First-principles data

Compound	Symmetry	System	Theory	Remark	Result	lab value
Cs2Zn2STe2	C2/m	(110) surface, 8.2 Å film	PBEsol+D3(BJ)	-	E_vac − E_CBM 1.73 eV	-
BaSeP2O8	C2/m	-	SevenNet-0 (machine-learned potential)	-	bulk modulus K 58 GPa	-
Hf2 S3 Se3 Sn1	P3m1	neutral S-site vacancy (V_S) (site 2 of 3), supercell size: 63 atoms	LDA	-	calculated E_LUMO − E_HOMO 0.179 eV	-
Cu4 Pd4 Pt1	I4/mmm	(110) surface plane, slab thickness = 11.4 Å	HSEsol	-	calculated bandgap energy 0.00 eV	-
c-indium sesquioxide	-	substitutional Bi on the In site (Bi_In) (site 1 of 2), 1 in every 16 substituted	GW (G₀W₀@HSE06)	-	calculated largest Eg near the Fermi energy 2.645 eV; calculated E_LUMO − E_HOMO 2.645 eV	undoped In2O3 (bixbyite, Ia-3): band gap 2.9 eV (direct)
A15 Nb₃Si	-	substitutional Pd on the Si site (Pd_Si), 1 in every 8 substituted	PET-OMat-S (machine-learned potential)	-	energy of substitution 0.92 eV	-
In2 N1 Sb1	Pmc2₁	-	N12	-	density of states within about 0.4 eV of the Fermi energy 0.270 states/eV per atom	-
Al6 Hf1 Nb5 Pd4	Amm2	-	PET-OMAD-S (machine-learned potential)	-	maximum zone-centre phonon frequency ω_max of the modelled cell 354.7 1/cm; alloy formation enthalpy from the P6̄2m parent compounds Hf₃Pd₂Al₃ and Nb₃Pd₂Al₃ 5.228 meV per atom	-
stannite-type Cu₂ZnGeTe₄	-	substitutional Pt on the Cu site (Pt_Cu), 1 in every 10 substituted	r²SCAN	-	energy of substitution 0.63 eV	-
Rh1 W1	P4/mmm	-	r²SCAN	-	E_f -0.15 eV per atom	-
Ca1 Ge2 Pd1 Rh1	I4̄m2	neutral Pd-site vacancy (V_Pd), supercell size: 25 atoms	PBEsol	-	density of states within about 0.4 eV of the Fermi energy 0.463 states/eV per atom	-
Ga1 Y3 Zn2	P4/mmm	-	PET-OMAD-S (machine-learned potential)	-	lowest zone-center optical phonon frequency (negative if imaginary) 79.95 1/cm	-
Cr1 Ir1	P4/mmm	(110) surface plane, slab thickness = 16.8 Å	r²SCAN	doubtful: the cells may be in different spin or electronic states, so their differences needn't come from the stated change	magnetic moment per atom 1.18 μB per atom	-
Ga5 La4 Y1	P4/mmm	(110) surface plane, slab thickness = 10.3 Å	HSE06	-	electron work function 2.90 eV	-
Sb5 Sc1 Se6 Te3	Cm	ultrathin sheet, 2-layer slab	HSE06+D3	-	cleaving energy 0.30 J/m2	-
vanadium(III) oxyfluoride	P4₁2₁2	(001) surface plane, slab thickness = 9.1 Å	HSE06	-	surface energy γ 1.44 J/m2	-
tungsten hemicarbide	-	(112̄0) slab, around 10 angstroms thick, outermost tungsten swapped out for molybdenum	SG4	-	electron work function 3.38 eV	-
Al5 Sc6 Zn1	Cmmm	(010) surface plane, slab thickness = 7.1 Å	r²SCAN	-	surface energy γ 1.44 J/m2	-
Al1 Fe2	I4₁/amd	(110) surface plane, slab thickness = 6.3 Å	r2SCAN+rVV10	doubtful: it includes the strain energy of another functional's geometry	surface energy γ 2.54 J/m2	-
YB6	Pm-3m	Ru substituting for Y, 1 in 8	HISS	doubtful	density of states within about 0.4 eV of the Fermi energy 0.079 states/eV per atom	-
In1 Pd7	I4/mmm	(100) surface plane, slab thickness = 7.8 Å	r²SCAN	-	average nearest-neighbour interatomic distance 2.746 angstrom; distance between the top and bottom atomic planes of the slab 6.048 angstrom; smallest interatomic separation 2.723 angstrom	-
Al8 Hf3 Ti1	R3m	substitutional Zr on the Ti site (Zr_Ti), 1 in every 4 substituted	OFR2	-	density of states within about 0.4 eV of the Fermi energy 0.386 states/eV per atom	-
Ag1 Cu1 O1 Te1	P4/nmm	-	SG4	doubtful	density of states within about 0.2 eV of the Fermi energy 0.587 states/eV per atom	-
Fe1 Mn2 Ni2 Pd1	P4mm	(110) surface plane, slab thickness = 5.8 Å	r2SCAN+rVV10	-	electron work function 4.55 eV	-